Computed values

r2SCAN gives Zn2MnLa (P4/mmm, #123) a net magnetic moment of 0.9 μB/atom. LDA gives Ni5Pt4Fe3 (Pmmm, #47) (+2.4% uniaxial strain along [001], other dimensions held) a net magnetic moment of 1.1 μB/atom.